First-principles data

orthorhombic (Pca2_1) HfO<sub>2</sub>(001) ferroelectric capacitor with W(110) electrodes at zero bias, 8 cation planes thick, bcc W strained to fit the film, abrupt single-domain model, polarization counted from cubic fluorite, with 1/2 H added for each outermost cation at its top interface, at the top electrode by PBEsol on r2SCAN+rVV10 geometries (remark: the same calculation in r2SCAN+rVV10 missed its lab check; includes any change in the interface's bonding) -> Δφ<sub>Bn</sub> on switching P from pointing toward the electrode to pointing away from it -0.18 eV
a shorted capacitor of polar (Pca21) Hf0.5Zr0.5O2 (001) between W(110) electrodes, 8 cation planes thick, ordered alloy, bcc W strained to fit the film, abrupt single-domain model, polarization counted from cubic fluorite, with 1/6 O removed for each outermost cation at its top interface, at the top electrode by RPBE on r2SCAN+rVV10 geometries (remark: the same calculation in r2SCAN+rVV10 missed its lab check; includes any change in the interface's bonding) -> Δφ<sub>Bn</sub> on switching P from pointing toward the electrode to pointing away from it -0.36 eV
a shorted capacitor of tetragonal (P4mm) BaTiO3 (001) between VN(001) electrodes, 16 cation planes thick, ending in TiO2 below and BaO above, rock-salt VN strained to fit the film, abrupt single-domain model, at the bottom electrode by LDA on r2SCAN+rVV10 geometries (remark: the same calculation in r2SCAN+rVV10 missed its lab check; carriers spilled into the film in r2SCAN+rVV10, so barriers and fields reflect a pinned band edge, not the interface; includes any change in the interface's bonding) -> Δφ<sub>Bn</sub> on switching P from pointing toward the electrode to pointing away from it -0.07 eV
polar o-phase (Pca21) Hf<sub>0.5</sub>Zr<sub>0.5</sub>O<sub>2</sub>(001) with TiN(110) top and bottom contacts shorted together, 8 cation planes thick, ordered alloy, rock-salt TiN strained to fit the film, abrupt single-domain model, polarization counted from cubic fluorite by r2SCAN+rVV10 (remark: this method missed its lab check; includes any change in the interface's bonding) -> Δφ<sub>Bn</sub> on switching P from pointing toward the electrode to pointing away from it 1.41 eV, λ<sub>eff</sub> 0.172 Å
wurtzite-structured Zn<sub>0.67</sub>Mg<sub>0.33</sub>O(0001) thin film with boron-terminated ZrB<sub>2</sub>(0001) top and bottom electrodes shorted together, 8 cation planes thick, ordered alloy with zigzag chains of the rarer cation, AlB2-type ZrB2 strained to fit the film, abrupt single-domain model by PBEsol on r2SCAN+rVV10 geometries (remark: the same calculation in r2SCAN+rVV10 missed its lab check; carriers spilled into the film in r2SCAN+rVV10, so barriers and fields reflect a pinned band edge, not the interface; includes any change in the interface's bonding) -> Δφ<sub>Bn</sub> on switching P from pointing toward the electrode to pointing away from it -1.94 eV
short-circuited TiB<sub>2</sub>(0001)/ZrO<sub>2</sub>(001)/TiB<sub>2</sub>(0001) capacitor with a polar Pca2_1 film and B-terminated electrodes, 8 cation planes thick, AlB2-type TiB2 strained to fit the film, abrupt single-domain model, polarization counted from cubic fluorite by TASK on r2SCAN+rVV10 geometries (remark: the same calculation in r2SCAN+rVV10 missed its lab check; includes any change in the interface's bonding) -> Δφ<sub>Bn</sub> on switching P from pointing toward the electrode to pointing away from it -0.76 eV
a shorted capacitor of polar (Pca21) Hf0.5Zr0.5O2 (111) between Ru(0001) electrodes, 6 cation planes thick, ordered alloy, hcp Ru strained to fit the film, abrupt single-domain model, polarization counted from cubic fluorite, with Sn in place of all the outermost cations at its top interface, at the bottom electrode by PBEsol with a finer k-mesh on r2SCAN+rVV10 geometries (remark: the same calculation in r2SCAN+rVV10 missed its lab check; includes any change in the interface's bonding) -> Δφ<sub>Bn</sub> on switching P from pointing toward the electrode to pointing away from it -0.24 eV
polar o-phase (Pca21) Hf<sub>0.5</sub>Zr<sub>0.5</sub>O<sub>2</sub>(001) with RuAl(110) top and bottom contacts shorted together, 8 cation planes thick, ordered alloy, CsCl-type RuAl strained to fit the film, abrupt single-domain model, polarization counted from cubic fluorite, with 1/2 F added for each outermost cation at its top interface, at the bottom electrode by PBEsol with a finer k-mesh on r2SCAN+rVV10 geometries (remark: the same calculation in r2SCAN+rVV10 missed its lab check; includes any change in the interface's bonding) -> Δφ<sub>Bn</sub> on switching P from pointing toward the electrode to pointing away from it -0.03 eV
shorted capacitor of polar (Pca21) Hf0.5Zr0.5O2 (001) on Ti-ended TiN(111) and under Ir(111), 8 cation planes thick, ordered alloy, rock-salt TiN and fcc Ir strained to fit the film, abrupt single-domain model, polarization counted from cubic fluorite, at the top electrode by TASK on r2SCAN+rVV10 geometries (remark: the same calculation in r2SCAN+rVV10 missed its lab check; the top electrode is strained by up to 6.9%; includes any change in the interface's bonding) -> Δφ<sub>Bn</sub> on switching P from pointing toward the electrode to pointing away from it -0.95 eV
shorted capacitor of polar (Pca21) Hf0.5Zr0.5O2 (001) on Ti-ended TiN(111) and under Pd(111), 8 cation planes thick, ordered alloy, rock-salt TiN and fcc Pd strained to fit the film, abrupt single-domain model, polarization counted from cubic fluorite, at the bottom electrode by RPBE on r2SCAN+rVV10 geometries (remark: the same calculation in r2SCAN+rVV10 missed its lab check; the top electrode is strained by up to 5.4%; includes any change in the interface's bonding) -> Δφ<sub>Bn</sub> on switching P from pointing toward the electrode to pointing away from it 0.72 eV
Pca21 HfO<sub>2</sub>(001) capacitor with VO<sub>2</sub>-terminated SrVO<sub>3</sub>(001) electrodes under short-circuit boundary conditions, 8 cation planes thick, cubic perovskite SrVO3 strained to fit the film, abrupt single-domain model, polarization counted from cubic fluorite by LDA on r2SCAN+rVV10 geometries (remark: the same calculation in r2SCAN+rVV10 missed its lab check; the electrode is strained by up to 7.2%; an electrode reconstructed; sensitive to spin; includes any change in the interface's bonding) -> Δφ<sub>Bn</sub> on switching P from pointing toward the electrode to pointing away from it -0.81 eV
metal-ferroelectric-metal stack of (111)-oriented Pca2_1 Hf<sub>0.5</sub>Zr<sub>0.5</sub>O<sub>2</sub> and Ir(111) electrodes at zero bias, 6 cation planes thick, ordered alloy, fcc Ir strained to fit the film, abrupt single-domain model, polarization counted from cubic fluorite, with 1/2 O added for each outermost cation at its top interface, at the bottom electrode by r2SCAN+rVV10 (remark: this method missed its lab check; includes any change in the interface's bonding) -> Δφ<sub>Bn</sub> on switching P from pointing toward the electrode to pointing away from it -0.11 eV, λ<sub>eff</sub> -0.015 Å
metal-ferroelectric-metal stack of (111)-oriented Pca2_1 Hf<sub>0.5</sub>Zr<sub>0.5</sub>O<sub>2</sub> and Rh(111) electrodes at zero bias, 6 cation planes thick, ordered alloy, fcc Rh strained to fit the film, abrupt single-domain model, polarization counted from cubic fluorite, with 1/2 O removed and 1/2 F added for each outermost cation at its top interface, at the bottom electrode by PBEsol with a finer k-mesh on r2SCAN+rVV10 geometries (remark: the same calculation in r2SCAN+rVV10 missed its lab check; includes any change in the interface's bonding) -> Δφ<sub>Bn</sub> on switching P from pointing toward the electrode to pointing away from it -0.12 eV
wurtzite-structured Al<sub>0.75</sub>Y<sub>0.25</sub>N(0001) thin film with boron-terminated ZrB<sub>2</sub>(0001) top and bottom electrodes shorted together, 8 cation planes thick, ordered alloy with zigzag chains of the rarer cation, AlB2-type ZrB2 strained to fit the film, abrupt single-domain model by PBEsol with a finer k-mesh on r2SCAN+rVV10 geometries (remark: the same calculation in r2SCAN+rVV10 missed its lab check; the electrode is strained by up to 5.6%; includes any change in the interface's bonding) -> Δφ<sub>Bn</sub> on switching P from pointing toward the electrode to pointing away from it -0.96 eV
short-circuited TaN(111)/Hf<sub>0.5</sub>Zr<sub>0.5</sub>O<sub>2</sub>(001)/TaN(111) capacitor with a polar Pca2_1 film and Ta-terminated electrodes, 8 cation planes thick, ordered alloy, rock-salt TaN strained to fit the film, abrupt single-domain model, polarization counted from cubic fluorite, with 1/2 O added and 1/2 H added for each outermost cation at its top interface, at the bottom electrode by PBEsol with a finer k-mesh on r2SCAN+rVV10 geometries (remark: the same calculation in r2SCAN+rVV10 missed its lab check; an electrode reconstructed; a band edge may be pinned at the Fermi level; includes any change in the interface's bonding) -> Δφ<sub>Bn</sub> on switching P from pointing toward the electrode to pointing away from it -0.72 eV
wurtzite Al<sub>0.67</sub>Sc<sub>0.33</sub>N(0001) capacitor with short-circuited Mo(110) electrodes, 8 cation planes thick, ordered alloy with zigzag chains of the rarer cation, bcc Mo strained to fit the film, abrupt single-domain model, with W in place of the metal of the electrode's first plane at its top interface, at the bottom electrode by LDA on r2SCAN+rVV10 geometries (remark: the same calculation in r2SCAN+rVV10 missed its lab check; includes any change in the interface's bonding) -> Δφ<sub>Bn</sub> on switching P from pointing toward the electrode to pointing away from it -0.30 eV
orthorhombic (Pca2_1) Hf<sub>0.5</sub>Zr<sub>0.5</sub>O<sub>2</sub>(001) ferroelectric capacitor with Mo(110) electrodes at zero bias, 8 cation planes thick, ordered alloy, bcc Mo strained to fit the film, single domain, polarization counted from cubic fluorite, with Sn in place of all the outermost cations at its top interface, at the bottom electrode by LDA on r2SCAN+rVV10 geometries (remark: the same calculation in r2SCAN+rVV10 missed its lab check; an interface reacted; includes any change in the interface's bonding) -> Δφ<sub>Bn</sub> on switching P from pointing toward the electrode to pointing away from it 0.11 eV
a shorted capacitor of polar (Pca21) ZrO2 (001) between Mo(110) electrodes, 8 cation planes thick, bcc Mo strained to fit the film, abrupt single-domain model, polarization counted from cubic fluorite, with 1 O removed for each outermost cation at its top interface, at the bottom electrode by r2SCAN+rVV10 (remark: this method missed its lab check; includes any change in the interface's bonding) -> Δφ<sub>Bn</sub> on switching P from pointing toward the electrode to pointing away from it -0.11 eV, λ<sub>eff</sub> -0.010 Å
short-circuited TiN(111)/ZrO<sub>2</sub>(001)/TiN(111) capacitor with a polar Pca2_1 film and Ti-terminated electrodes, 8 cation planes thick, rock-salt TiN strained to fit the film, abrupt single-domain model, polarization counted from cubic fluorite, with 1/2 F added for each outermost cation at its top interface, at the top electrode by spin-polarized r2SCAN+rVV10 on geometries relaxed without spin (remark: the same calculation in r2SCAN+rVV10 missed its lab check; a band edge is near the Fermi level in r2SCAN+rVV10, so carriers may spill into the film; electrons in the film probably pin an interface's barrier; includes any change in the interface's bonding) -> Δφ<sub>Bn</sub> on switching P from pointing toward the electrode to pointing away from it -0.08 eV